Within DFT (r2SCAN), the point defect V_Y^× in YRhAu2 in P4/mmm (vs. pure elements, 32 atoms/cell) is found to have a defect formation energy of 4.02 eV.

Within DFT (r2SCAN), Sc2MnRh3(100) in Cmmm (d_slab = 8.7 Å) is found to have a work function of 4.11 eV.

The point defect V_S^× (site 1 of 2) in Sb6S2Se4Te3 in P1 (30-site supercell) was studied in HSE06+D3(BJ), where its computed widest gap near the Fermi level equals 0.431 eV and its computed gap between filled and empty levels equals 0.431 eV.

BaGd2PdO5(101) in P4/mbm (d_slab = 4.4 Å) was studied in DFT-PBEsol, where its surface energy equals 1.19 J/m².

Au5Cu2(110) in C2/c (d_slab = 8.9 Å) was studied in DFT (r2SCAN) (remark: doubtful), where its density of states within about 0.2 eV of the Fermi level equals 0.253 states/eV per atom.

InCoF6 in R-3 was studied in r²SCAN+rVV10 (remark: doubtful: the cells may differ in a second way, such as a distortion that only some of them made, so their differences needn't come from the stated change), where its density of states within about 0.4 eV of the Fermi level equals 0.346 states/eV per atom.

Cs2Ga2AsPO in Cm was studied in DFT (r2SCAN), where its mean distance from As to its 3 nearest neighbours equals 2.518 Å and its mean distance from P to its 3 nearest neighbours equals 2.448 Å.

As2OSeS in C2/m was studied in rev-vdW-DF2, where its energy of formation equals -0.49 eV per atom.

The point defect V_As^× in Al3AsSb2 in I-4m2 (vs. pure elements, 54 atoms/cell) was studied in DFT-PBEsol (remark: doubtful), where its defect formation energy equals 3.53 eV.

Within DFT (r2SCAN), CsHg2InSe4(010) in I222 (d_slab = 12.6 Å) is found to have an ionization potential of 5.93 eV.

The point defect Co_Fe (next to 8 Fe) in D03-ordered triiron aluminide (substitution level 1/24) was studied in PET-OMat-S (machine-learned potential), where its substitution energy equals 0.15 eV.

Within DFT (r2SCAN), the point defect Pd_Rh in Heusler LiRhGa2 (substitution level 1/8) is found to have a substitution energy of 0.17 eV.

Co5CuGa4(110) in P4/mmm (d_slab = 8.0 Å) was studied in DFT (r2SCAN), where its net moment equals 0.69 μB per atom.

MoRu2Si in P4/mmm was studied in r²SCAN+SOC, where its volume equals 13.4 Å³ per atom.

The point defect V_Ce^× in ceria (CeO2) (48-site supercell) was studied in PBEsol+SOC, where its net spin moment of the cell equals 3.941 μB, its largest spin moment on one atom equals 0.312 μB and its largest orbital moment on one atom, in size equals 0.006 μB.

Within MACE-MPA-0 (machine-learned potential), a 2D form of HfZrTa2Se8 in C2/m (number of layers: 1) (remark: doubtful: it includes the strain energy of another functional's geometry) is found to have an energy of formation of -1.04 eV per atom.

MgSn2Pb2Se5 in Cm was studied in DFT (r2SCAN), where its hole mass (harmonic mean over directions) equals 0.177 m_e and its energy of mixing from MgPb4Se5 and MgSn4Se5 in the C2/m structure equals 0.259 meV/atom.

A sheet of NbWTe4 in Cm (1 layer) was studied in rev-vdW-DF2, where its density of states within about 0.2 eV of the Fermi level equals 0.713 states/eV per atom.

Within SevenNet-0 (machine-learned potential), the point defect Gd_Ti in γ-titanium aluminide in P4/mmm (substitution level 1/16) is found to have a substitution energy of 0.80 eV.

A neutral La-on-Li antisite (site 2 of 3) in Li3LaAt6 in C2 (30-atom cell) was studied in DFT-PBEsol, where its net spin moment of the cell equals 2 μB and its largest spin moment on one atom equals 0.482 μB.

Hf2PtS2TeSe3 in Cm was studied in rev-vdW-DF2 (remark: doubtful: the gap is so narrow that the bands may be inverted), where its mean electron mass equals 0.88 electron masses.

Within hybrid DFT (HSE06), Fr2NiCl6 in Fm-3m (remark: doubtful) is found to have a hole mass (harmonic mean over directions) of 3.667 m_e.

Within hybrid DFT (HSE06), AgCu3Al2 in P3m1 is found to have a computed band gap of 0.00 eV.

Within DFT-PBEsol, the point defect Cu_Ir (site 4 of 4) in VIr8Ni2 in P-1 (substitution level 1/24) is found to have a substitution energy of 0.58 eV.